crystal, space group, case, functional, remark, result
4H-silicon carbide, "P63mc, hexagonal", "carbon–carbon defect pair (C_i–C_i), 4H polytype, charge +2, Cs symmetry, local vibrational mode: the highest of 4, shared by the defect's C and C", PBEsol at r2SCAN's lattice, -, harmonic vibrational frequency 1800 1/cm
beta-Si3N4, P63/m, "C on Si's site next to P on Si's site, charge +1, Cs symmetry, local vibrational mode: the highest of 5, mainly a stretch of N-C", HSE06 at r2SCAN's lattice, -, harmonic vibrational frequency 1312 1/cm
"hydroxylated rutile SnO2(110), with 4.7 terminal OH and 4.7 bridging OH per nm²", -, "band of the Sn-O stretch of OH bonded to Sn (mixed with the torsion of OH bonded to Sn; 6 modes per cell), simulation cell of 1.3 nm²", rev-vdW-DF2, such values missed their lab check in r2SCAN+rVV10, mean harmonic wavenumber weighted by IR intensity 507 1/cm
gaseous CrI2⁻, -, "sextet, anion of: chromium diiodide", ωB97X-D3(BJ), -, "vibrational wavenumber in the harmonic approximation (mode 1 out of 4, lowest first) 55 1/cm; vibrational wavenumber in the harmonic approximation (mode 2 out of 4, lowest first) 58 1/cm; vibrational wavenumber in the harmonic approximation (mode 3 out of 4, lowest first) 122 1/cm; vibrational wavenumber in the harmonic approximation (mode 4 out of 4, lowest first) 282 1/cm"
sapphire (alumina), -, "hafnium–oxygen defect pair (Hf_Al–O_i), charge +1, C1 symmetry, local vibrational mode: the highest of 2, mainly a stretch of O-O", PBEsol at r2SCAN's lattice, "its lab check passed, but had no case like this", harmonic vibrational frequency 1055 1/cm
silicon-I, -, "sulfur–hydrogen defect pair (S_Si–H_i), charge +1, C3v symmetry, local vibrational mode: the highest of 2, mainly a stretch of Si-H", HSE06 at r2SCAN's lattice, -, harmonic frequency calculated in the 64-atom host supercell with one k-point 1960 1/cm
low-cristobalite SiO2(101) (single-silanol coverage: 4.9 nm⁻²), -, "band of the skeletal bend at C bonded to three C and Hf (mixed with the C-C stretch of CH3 bonded to C; 4 modes per cell) at the reacting site after the step O-H* + Hf(MeCp)2Me(OMe) → O-Hf(MeCp)2(OMe)* + CH4, simulation cell of 1.6 nm²", rev-vdW-DF2, such values missed their lab check in r2SCAN+rVV10; the product may have lower forms, mean harmonic wavenumber weighted by IR intensity 614 1/cm
zinc-blende gallium phosphide, -, "zinc–hydrogen defect pair (Zn_Ga–H_i), charge 0, C3v symmetry, local vibrational mode: the highest of 4, mainly a stretch of P-H", RPBE at r2SCAN's lattice, -, harmonic frequency calculated in the 64-atom host supercell with one k-point 2420 1/cm
bixbyite indium oxide, -, "aluminum–hydrogen defect pair (Al_In–H_i), charge +1, C1 symmetry, local vibrational mode: the 3rd highest of 4, a bend or wag of H across its bond to O", r²SCAN, -, harmonic vibrational frequency 831 1/cm; harmonic vibrational frequency with ¹⁸O substituted for ¹⁶O at an O site 0.98 Å from the defect H atom 830 1/cm
monoclinic hafnium oxide, -, "magnesium–nitrogen defect pair (Mg_Hf–N_O), charge +2, at a 3-fold site of O, C1 symmetry, local vibrational mode: the 2nd highest of 2, an asymmetric O-N-O stretch", r²SCAN, "its lab check passed, but had no case like this", harmonic vibrational frequency 908 1/cm; harmonic wavenumber after ¹⁴N → ¹⁵N isotopic substitution at the defect N atom 892 1/cm; harmonic vibrational frequency with ¹⁸O substituted for ¹⁶O at an O site 1.38 Å from the defect N atom 892 1/cm
H-terminated Si0.5Ge0.5(100)-(2×1) (one H per dimer atom), -, "band of the Si-H stretch of SiH bonded to two Ge and Si (one mode per cell) at the reacting site before the step Si-H* + MoO2Cl2 → Si-MoO2Cl* + HCl, simulation cell of 1.2 nm²", rev-vdW-DF2, one random arrangement of the alloy, harmonic frequency 2079 1/cm